compound  system  functional  remark  segregation energy relative to a substitutional site in bulk Cu (negative = favorable segregation) [eV]
Ca at the Σ5 (310)[001] symmetric tilt grain boundary in fcc Cu  substituting for Cu 1.6 Å from the boundary plane, one solute atom per 0.81 nm²  DFT (r2SCAN)  this method missed its lab check  -1.22